DFT results

At the rev-vdW-DF2 level, the dissociation step *Hf(HI)NI2 → *HfNI2 + *HI on the (100) facet of HfN terminated by both Hf and N (remark: freeing the products takes more than this barrier; a reactant or product has no intact minimum) shows a Hf-I bond length in the transition state (breaking bond) of 3.70 Å, a TS imaginary mode frequency with a frozen slab (absolute value) of 39 1/cm, a net atomic Bader charges summed over the adsorbate in the transition state of -1.01 e and a ZPE correction to the forward barrier of 0.00 eV.